At the PBE+U level, Ga$_{5}$Cu$_{3}$Eu$_{2}$ in P$\bar{4}$m2, No. 115 shows a maximum local spin moment of 6.720 μB. At the PBEsol level, In$_{2}$ZnSiO$_{6}$ in P4/mmm, No. 123 shows a lowest ω$_{opt}$(Γ) (< 0 if imaginary) of -276.9 cm-1. According to SevenNet-l3i5+D3(BJ) (machine-learned potential), Ga$_{5}$P$_{4}$As in R3m, No. 160 has an E$_{f}$ of -0.38 eV atom⁻¹. According to PBE+D3(BJ), MoWS$_{2}$Se$_{2}$ in P$\bar{6}$m2, No. 187 (uniaxial strain ∥ [1$\bar{1}$00]: -0.5%) has an average volume per atom of 18.4 Å³/atom.